crystal & symmetry & system & theory & remark & result \\
\hline
monoclinic hafnia & - & S replacing O adjacent to Ta replacing Hf, q = +1, 3-fold coordinated O site, host O–Hf bond lengths 2.04–2.14 Å & r²SCAN & - & Bader charge of O (one atom 2.2 Å from the defect's centre, the lower in value of 2 sorts there) -1.33 e; Bader charge of O (mean over 2 atoms 2.2 Å from the defect's centre, the higher in value of 2 sorts there) -1.26 e; Bader charge of O (one atom 2.3 Å from the defect's centre) -1.32 e; Bader charge of O (one atom 2.9 Å from the defect's centre) -1.31 e; Bader charge of Hf (one atom 3.0 Å from the defect's centre, the lower in value of 2 sorts there) 2.59 e; Bader charge of Hf (one atom 3.0 Å from the defect's centre, the higher in value of 2 sorts there) 2.65 e \\
hydroxylated hexagonal La$_2$O$_3$(0001) with a surface OH concentration of 10.0 × 10¹⁴ cm⁻² & - & surface O atom (bonded to H and 2 La, and to Ti of the adsorbate; 0.1 Å above the adsorbate-free surface's top heavy atom) beside the adsorbed product of the step O-H* + Ti(NMe2)4 → O-Ti(NMe2)3* + HNMe2, at a coverage of 0.83/nm² & r²SCAN on r²SCAN+rVV10 geometries & one of several forms of this termination; the surface is metastable, as it has a lower form; the product may have lower forms & Bader charge of O (ground state) -1.32 e \\
ordered Hf$_{0.5}$Zr$_{0.5}$O$_2$ & Pc & N replacing O adjacent to Si replacing Hf, ferroelectric orthorhombic phase with alternating (001) planes of Hf and Zr, q = +3, at the O site neighboring 2 Hf at 2.04–2.13 Å and 1 Zr at 2.17 Å & r²SCAN & - & Bader charge of O (one atom 1.9 Å from the defect's centre) -0.90 e; Bader charge of O (one atom 2.0 Å from the defect's centre) -0.90 e; Bader charge of O (one atom 2.2 Å from the defect's centre) -1.47 e; Bader charge of O (one atom 2.4 Å from the defect's centre) -1.47 e; Bader charge of O (one atom 2.5 Å from the defect's centre) -1.48 e; Bader charge of O (one atom 2.8 Å from the defect's centre) -1.45 e \\
corundum (aluminum oxide) & - & Y replacing Al adjacent to an O vacancy defect, charge +2, atom: O with 3 Al at 1.78 to 1.94 Å and 1 Y at 2.18 Å, 1.8 Å from the defect & r²SCAN & - & Bader charge of O (ground state) -1.61 e; change in the Bader charge of O (from the perfect crystal) 0.06 e \\
alpha-quartz SiO2 & P3221 & Sn on Si's site next to interstitial Na, charge +1, atom: O with 1 Si at 1.63 Å, 1 Sn at 1.94 Å and 1 Na at 2.36 Å, 1.9 Å from the defect & r²SCAN & - & Bader charge of O (ground state) -1.47 e; change in the Bader charge of O (from the perfect crystal) 0.16 e \\